[r2SCAN+rVV10] trigonal Bi₄GeSe₇ (No. 164): K/μ = 1.60, longitudinal wave speed c_L = 3.02 km s⁻¹, transverse sound velocity = 1.76 km s⁻¹, mean acoustic wave velocity = 1.96 km s⁻¹, T_Debye = 192 K, minimum lattice thermal conductivity κ_min = 0.40 W m⁻¹ K⁻¹
[r2SCAN] monoclinic Zr₂Mo₄Zn₃C₃ (No. 15): D(E_F) = 0.47 per eV per atom
[r2SCAN] BaPd2SbP (I4/mmm): barium 5d density of states at the Fermi energy per eV per barium atom = 0.25, palladium 4d density of states at the Fermi energy per eV per palladium atom = 0.27, antimony 5s density of states at the Fermi energy per eV per antimony atom = 0.011, antimony 5p density of states at the Fermi energy per eV per antimony atom = 0.45, phosphorus 3p density of states at the Fermi energy per eV per phosphorus atom = 0.41
[r2SCAN+U] monoclinic MnH₂Se₂O₈ (No. 14): Mn 3d orbital occupancy per atom = 5.1, centre of gravity of the occupied Mn 3d states with respect to the top of the valence band = -1.83 eV, H 1s orbital occupancy per atom = 0.3, centre of gravity of the occupied H 1s states with respect to the top of the valence band = -8.36 eV, Se 4p orbital occupancy per atom = 1.4, centre of gravity of the occupied Se 4p states with respect to the top of the valence band = -6.76 eV
[r2SCAN] LaY2Al3 (P4/mmm): average Bader charge of La = 1.06 e, average Bader charge of Y = 1.36 e, average Bader charge of Al = -1.26 e
[r2SCAN+rVV10] rhombohedral BiSbTe₂S (No. 160): K/μ = 1.62, longitudinal wave speed c_L = 2.92 km s⁻¹, transverse sound velocity = 1.70 km s⁻¹, mean acoustic wave velocity = 1.88 km s⁻¹, T_Debye = 179 K, minimum lattice thermal conductivity κ_min = 0.36 W m⁻¹ K⁻¹
[r2SCAN] monoclinic La₂Y₃Rh₂ (No. 12): single-crystal elastic constant C11 = 68.9 GPa, single-crystal elastic constant C12 = 33.2 GPa, single-crystal elastic constant C13 = 26.3 GPa, single-crystal elastic constant C22 = 88.0 GPa, single-crystal elastic constant C23 = 26.4 GPa, single-crystal elastic constant C33 = 73.5 GPa
[r2SCAN] TiPtGa2 (Cmcm): density of states at the Fermi level with spin-orbit coupling = 0.40 per eV per atom
[r2SCAN] orthorhombic TiMn₂Ir₃ (No. 65): formation enthalpy = -0.7 eV/atom
[r2SCAN+U] rhombohedral In₂GaCrO₆ (No. 146): magnetization M = 0.3 μB/atom
[r2SCAN shifted to the HSE06 gap + spin-orbit coupling] cubic Li₃Bi: coefficient of direct absorption for 589 nm light = 11 per μm, maximum theoretical PV efficiency for a 0.5-micrometer-thick absorber (direct absorption only) = 1.3 %
[r2SCAN] hexagonal LaAuCd (No. 189): theoretical electronic band gap E_g with SOC included = 0.00 eV